Computed values

SevenNet-0 (machine-learned potential) predicts that VFe<sub>2</sub>B<sub>4</sub> (vanadium iron boride) (#71) has a compression modulus of 259 GPa.